Computed values

| Compound | Symmetry | Case | Theory | Remark | Result | experiment |
|---|---|---|---|---|---|---|
| gas-phase dissociation Zr(OEt)3 → Zr(OEt)2 + OEt | - | - | r2SCAN-D4//ωB97X-D3(BJ) | not checked against measurements; a ground state's spin is unsure; a structure keeps a stray imaginary mode | bond dissociation energy at 0 K 5.03 eV | - |
| amorphous SiO2 with 4.1 OH per nm² | - | C atom (in a molecule with no bond to the surface; bonded to 3 H and Si; one of 6 alike) of intact adsorbed SiMe3(NHSiMe3), coverage 0.69 per nm² | PBEsol ΔSCF on r2SCAN+rVV10 geometries | its lab check passed, but had no case like this; one small patch, and a learned potential made the glass; the surface is metastable, as it has a lower form | core-level C 1s binding energy (from the vacuum level of the adsorbate-free surface, calibrated to one measured line) 289.38 eV | - |
| amorphous Ga-Zn oxide (Ga:Zn = 1:5) | - | Zn atom (bonded to 4 O; 2.79 Å from the defect) at interstitial H (charge -1; as H on metal; nearest metals Zn at 1.6 Å, Zn at 2.7 Å, Zn at 2.8 Å, Zn at 3.0 Å and Zn at 3.2 Å) | LAK on r2SCAN geometries | such values missed their lab check; a learned potential made the glass; usually not the lowest form at this charge; includes a lasting rearrangement of the glass | quadrupole coupling C_Q of ⁶⁷Zn 18.7 MHz | - |
| slab model of the antipolar orthorhombic Pbca HfO2 (011) surface (free-standing, 12 cation layers) | - | indexed on a 10.0 × 5.2 × 5.0 Å cell, bare | one-shot HSE06 on r2SCAN+rVV10 orbitals and geometries | not checked against measurements | surface energy (mean of both faces) 1.76 J/m2; energy relative to the bulk monoclinic (P21/c) phase 389.1 meV per cation; energy of the crystal that it was cut from relative to the bulk monoclinic (P21/c) phase 56.9 meV per cation | - |
| SiICH2CHCH2 on Si-terminated CoSi2(111) | - | - | optB88-vdW//rev-vdW-DF2 | the same calculation in rev-vdW-DF2 missed its lab check | formation energy (against CH4(g), SiH4(g), HI(g) and H2(g)) 0.97 eV | - |
| gaseous MoF4 | - | name: molybdenum tetrafluoride | ωB97M-V//ωB97X-D3(BJ) | - | ground-state spin multiplicity 3 | - |
| Ni2Si (dinickel silicide) | Pnma | (1 0 0) surface, outer planes as cut: Ni/Ni/Si/Si at depths of 0.0/0.6/0.9/1.2 Å, axes: 5.0 × 3.7 × 7.0 Å | RPBE//rev-vdW-DF2 | not checked against measurements | work function 4.64 eV | Ni2Si (Pnma): work function = 4.94 eV |
| bare Mo(110) | - | reaction Hf(NMe2)4 → Hf(NMe2)3* + NMe2* (Hf(NMe2)4 = tetrakis(dimethylamido)hafnium) at a full inhibitor layer of butanethiol (bound by BuSH → C4H9S* + ½ H2; 5.9 per nm²), less one molecule per cell,, 1.54 nm² cell, gas at 10 Pa | transition-state theory on optB88-vdW//r2SCAN+rVV10 | not checked against measurements; a surface atom is drawn up, over an unknown barrier; from a constrained structure, not a true saddle; the final products' energy is unknown; with estimated vibrations | log10 of the net rate per site in s⁻¹, ignoring competing reactions (150 °C) -70.5; log10 of the net rate per site in s⁻¹, ignoring competing reactions (250 °C) -58.3; log10 of the net rate per site in s⁻¹, ignoring competing reactions (350 °C) -49.9 | - |
| ZnInGaO4 | R3m | interstitial Ar, with the pure elements as reservoirs | HSE06 hybrid DFT | a lower state may be missing; not checked against measurements | formation energy with Fermi level in mid gap 5.40 eV; most stable charge with Fermi level in mid gap 2 e; formation energy with Fermi level at valence band top (charge +2) 2.36 eV; formation energy with Fermi level at valence band top (charge 0) 6.39 eV | - |
| reaction Ni(CH2CHCH2)(Cp)* → Ni(Cp)* + CH2CHCH2* on Ni/Si-terminated NiSi(111) precovered with 2.6 Si per nm² | - | 1.16 nm² cell | rev-vdW-DF2 | this method missed its lab check on clean surfaces' barriers | activation barrier from the adsorbed reactant 0.34 eV; energy of the transition state relative to the gas-phase reactant -1.36 eV | - |
| bare NiAl(110) | - | surface Al atom (bonded to 6 Ni and 4 Al, and to S of the adsorbate; level with the adsorbate-free surface's top heavy atom; one of 2 alike) beside adsorbed atomic S, coverage 1.08 per nm² | PBEsol ΔSCF on r2SCAN+rVV10 geometries | its lab check passed, but had no case like this; its calibration, in a metal, may not carry over | core-level Al 2p3/2 binding energy (from the Fermi level, calibrated to one measured line) 72.81 eV | - |
| tetragonal P42/nmc Hf0.25Zr0.75O2 with Ce substituting 6.25% of the cations | - | stress-free, one quasi-random Zr23Hf7Ce2O64 cell | r2SCAN+rVV10 | - | volume per cation site 33.84 Å³ | - |
| diamond cubic Si | Fd-3m | interstitial Zn, net spin 1 μB at charge +1 and 0 μB at charge 0 | DD-r2SCAN | such values missed their lab check | relaxation energy (charge +1, from the geometry of charge 0) 0.01 eV; Huang Rhys factor (charge +1, from the geometry of charge 0) 0.30; effective phonon energy (charge +1, along the +1/0 configuration coordinate) 35 meV; relaxation energy (charge 0, from the geometry of charge +1) 0.01 eV; Huang Rhys factor (charge 0, from the geometry of charge +1) 0.30; effective phonon energy (charge 0, along the +1/0 configuration coordinate) 35 meV | - |
| monoclinic (P21/c) ZrO2 with La on 6.25% of the cation sites and compensating vacancies on 1.56% of the O sites | - | clamped to the polar phase's (001) plane at +3% biaxial strain, in its own lowest orientation, one quasi-random Zr30La2O63 cell | r2SCAN+rVV10 | - | mean Bader charge of La 2.14 e; mean Bader charge of Zr 2.68 e; mean Bader charge of O -1.34 e | - |
| sublimation 1/2 Ga2(C7H10NO)2(Me)4(s) → GaC9H16NO(g) (C7H10NO has SMILES [O-]N=C1CC2CCC1C2) | - | molecular crystal, space group C2/c, 2 formula units per primitive cell | r2SCAN+rVV10//rev-vdW-DF2 | the same calculation in rev-vdW-DF2 missed its lab check on differences between like compounds | static sublimation energy (no vibrations) 179.0 kJ/mol; sublimation enthalpy at 298 K (estimated as the static energy minus 2RT) 174.1 kJ/mol | - |
| Ru(0001) with one top-layer Ru atom replaced by Hf | - | - | RPBE on rescaled rev-vdW-DF2 geometries | the same calculation in rev-vdW-DF2 missed its lab check on pure metals | substitution energy (Hf taken from solid Hf, Ru returned to solid Ru) -1.46 eV; segregation energy (from the like site 4.2 Å deep, negative if this site is favored) -0.96 eV | - |
| near-surface outward diffusion of atomic N in the Al-terminated RuAl(100) slab | - | 1.4 N atoms/nm², from its most stable site 2.15 to 4.3 Å deep to that up to 2.15 Å deep | BEEF-vdW + harmonic transition-state theory on rescaled rev-vdW-DF2 geometries and vibrations | not checked against measurements | log10 of the rate constant in s⁻¹ (200 °C) -12.6; log10 of the rate constant in s⁻¹ (300 °C) -8.1; log10 of the rate constant in s⁻¹ (400 °C) -4.9 | - |
| non-crystalline In-Zn oxide of metal composition In:Zn = 2:1 | - | O atom (neighbours Zn at 1.98 Å (which has 3 O), Zn at 2.09 Å (5 O), In at 2.20 Å (6 O), In at 2.23 Å (5 O); 2.45 Å from the defect) at an O vacancy (charge 0; the missing O was bonded to 3 In and 1 Zn; nearest metals In at 1.7 Å, Zn at 1.8 Å, In at 2.2 Å, In at 3.0 Å and In at 3.3 Å) | r2SCAN ΔSCF | not checked against measurements; a learned potential made the glass; it may ionize in a larger cell | core-level O 1s binding-energy shift (relative to its element's mean in the defect-free film) -0.15 eV | - |
| electron-impact ion-pair formation from gas-phase C2F5 giving C2F4⁺ and F⁻ | - | parent molecule: pentafluoroethyl radical | B2GP-PLYP-D3(BJ)//ωB97X-D3(BJ) | not checked against measurements | thermochemical threshold energy at 0 K 9.62 eV | - |
| Rh single atom on a free-standing 1H-TaS2 monolayer with a single O-for-S substitution in the top S layer | - | - | RPBE on rev-vdW-DF2 geometries | not checked against measurements | barrier to pass through the sheet from its deepest site 3.37 eV | - |
| atomic nitrogen overlayer on the cobalt (0001) surface | - | 0.85 nm² cell | r2SCAN+rVV10//rev-vdW-DF2 | not checked against measurements; its magnetic state may differ from rev-vdW-DF2's | mean formation energy per adsorbate (15.3 per nm², against N2(g)) 0.54 eV; mean formation energy per adsorbate (16.5 per nm², against N2(g)) 0.66 eV | - |
| the aqueous cleavage of the Si-N bond of Si(NHSiH3)2(OH)-NHSiH3 (a cluster model of silicon nitride) by OH⁻ with N(CH3)4⁺ | - | 3 further explicit waters, etchant at 1 mol/L, its parts already together, associative path | ωB97M-V/SMD//B3LYP-D4 | this method missed its lab check | electronic energy of the reactant complex relative to the separated reactants -81.7 kJ/mol; electronic energy of the first transition state relative to the separated reactants (Si-O forms) -34.2 kJ/mol; electronic energy of the first intermediate relative to the separated reactants (adduct) -70.8 kJ/mol; electronic energy of the second transition state relative to the separated reactants (H transfer) -37.8 kJ/mol; electronic energy of the second intermediate relative to the separated reactants (adduct) -47.7 kJ/mol; electronic energy of the third transition state relative to the separated reactants (Si-N breaks) -38.4 kJ/mol | - |
| surface step CH3CN* + O* → CH2CN* + OH* on the (110) face of tungsten | - | - | optB88-vdW//rev-vdW-DF2 | not checked against measurements | reaction energy (each species adsorbed separately) 1.64 eV | - |
| 4H-SiC | P63mc | Cu on Si's site, in its lowest form at each charge | HSE06 hybrid DFT | a doubtful electronic state; not checked against measurements | change in formation energy at a hydrostatic volume change of -1.5% (charge -2, Fermi level at the valence band top) 104 meV; change in formation energy at a hydrostatic volume change of +1.5% (charge -2, Fermi level at the valence band top) -104 meV; change in formation energy at -2% biaxial strain in the (001) plane (charge -2, Fermi level at the valence band top) 17 meV; change in formation energy at -1% strain under uniaxial stress along [100] in the most favourable orientation (charge -2, Fermi level at the valence band top) -138 meV; change in formation energy at +1% strain under uniaxial stress along [100] in the most favourable orientation (charge -2, Fermi level at the valence band top) -155 meV | - |
| hydrogenated amorphous silicon, with 10% H (modelled as H12Si108) | - | one CH4 molecule, at one cell's lowest site, centred 2.25 Å from the nearest atom of the undisturbed glass, closest contact H to H 2.07 Å, at rest | r2SCAN+rVV10 | a learned potential made the glass | harmonic wavenumber of the guest with the glass held still (7th highest mode) 1310 cm-1; harmonic wavenumber of the guest with the glass held still (8th highest mode) 1300 cm-1; harmonic wavenumber of the guest with the glass held still (9th highest mode) 1290 cm-1; harmonic wavenumber of the guest with the glass held still (10th highest mode) 360 cm-1; harmonic wavenumber of the guest with the glass held still (11th highest mode) 300 cm-1; harmonic wavenumber of the guest with the glass held still (12th highest mode) 230 cm-1 | - |
| Co/Si-terminated CoSi(100) with one Co atom 0.1 Å below the surface replaced by Mg | - | Mg relaxes off the site | r2SCAN+rVV10 on rescaled rev-vdW-DF2 geometries | the same calculation in rev-vdW-DF2 missed its lab check on pure metals; the slab may have a lower magnetic state | segregation energy (from the like site 4.3 Å deep, negative if this site is favored) -2.24 eV | - |
| gaseous RuH2(PF3)4 | - | - | PBE0-D3(BJ) | - | dipole moment 0.02 D; HOMO energy -8.67 eV; calculated HOMO-LUMO gap 7.94 eV; zero-point energy 154.5 kJ/mol; standard entropy at 298 K 643 J/(mol K); harmonic wavenumber of the strongest infrared band 918 cm-1 | - |
| clean Si0.5Ge0.5(100)-p(2×2) with buckled dimers | - | C atom (in C4H10Al; bonded to 2 H, C and Al; one of 2 alike) of reacted AlEt3 (split into C4H10Al (on Ge) and C2H5 (on Si)), coverage 0.82 per nm² | r2SCAN ΔSCF on r2SCAN+rVV10 geometries | not checked against measurements; one random arrangement of the alloy; other products may be lower | core-level C 1s binding-energy shift (relative to C bonded to 2 H, C and Al in gaseous AlEt3) -0.83 eV; initial-state part of the C 1s shift (relative to C bonded to 2 H, C and Al in gaseous AlEt3) 0.89 eV; final-state (screening) part of the C 1s shift (relative to C bonded to 2 H, C and Al in gaseous AlEt3) -1.72 eV | - |
| β-Ga2O3 (C2/m) with 4.17% Ge occupancy of the Ga sublattice (N_Ge = 1.6×10²¹ cm⁻³) | - | periodic array of neutral dopants, site beside 4 O, at the undoped r2SCAN lattice, site symmetry m, no spin-orbit coupling | r2SCAN meta-GGA | the same calculation in HSE06 missed its lab check; another form is close in energy, and other methods may prefer it | Fermi level above the valence band edge 4.183 eV; rise of the absorption edge 1.231 eV; optical effective mass of the electrons 0.487 m_e; unscreened plasma energy 2.12 eV | - |
| hydroxylated α-Al2O3(0001), with 15.3 bridging OH per nm² | - | surface Al atom (bonded to 5 O, and to N of the adsorbate; 0.9 Å below the adsorbate-free surface's top heavy atom) beside the adsorbed product of the step OH* + aniline → NHPh* + H2O, coverage 0.73 per nm² | r2SCAN ΔSCF on r2SCAN+rVV10 geometries | its calibration, in a metal, may not carry over; the product may have lower forms | core-level Al 2p3/2 binding energy (from the vacuum level of the adsorbate-free surface, calibrated to one measured line) 77.21 eV | - |
| beryllium-doped TiO2 anatase (1 Be in place of titanium and 1 vacant oxygen site in 8 formula units) | - | lowest arrangement found, stress-free, space group P1, the ideal anatase cell's axes a ≤ b | PBEsol on r2SCAN+rVV10 geometries | not checked against measurements | mean Born effective charge of Ti along a 5.77 e; mean Born effective charge of Ti along b 5.00 e; mean Born effective charge of Ti along c 5.17 e; mean Born effective charge of Be along a 2.35 e; mean Born effective charge of Be along b 2.47 e; mean Born effective charge of Be along c 2.88 e | - |
| Σ77 (645)[11-2] symmetric tilt grain boundary in fcc Al | - | - | GGA-PBEsol | not checked against measurements | work of separation 1.62 J/m² | - |